Simulation summary

At the r2SCAN meta-GGA level, Nb2Pt9Ga [P4/mmm] shows a states at Fermi level with spin-orbit coupling of 0.64 per eV per atom.
According to r2SCAN meta-GGA, LaAu2In2 [P4/nmm] has a states at Fermi level with spin-orbit coupling of 0.54 per eV per atom.
According to r2SCAN meta-GGA, Ac3Mg2TcO9 [P-3m1] has a states at Fermi level with spin-orbit coupling of 0.32 per eV per atom.
At the r2SCAN meta-GGA level, MgPtCuZn [F-43m] shows a states at Fermi level with spin-orbit coupling of 0.30 per eV per atom and a cohesive energy with spin-orbit coupling of 3.49 eV/atom.
According to r2SCAN meta-GGA, orthorhombic Sc<sub>6</sub>Ir<sub>5</sub>Al [Immm, #71] has a states at Fermi level with spin-orbit coupling of 0.12 per eV per atom and a cohesive energy with spin-orbit coupling of 5.97 eV/atom.
According to r2SCAN meta-GGA, LaMg2AuGa [I4mm] has a states at Fermi level with spin-orbit coupling of 0.60 per eV per atom.
At the r2SCAN meta-GGA level, Mg3Au2Ge [P4/mmm] shows a states at Fermi level with spin-orbit coupling of 0.30 per eV per atom.
According to r2SCAN meta-GGA, monoclinic Ca<sub>8</sub>Au<sub>2</sub>Bi [C2/m, #12] has a states at Fermi level with spin-orbit coupling of 0.58 per eV per atom.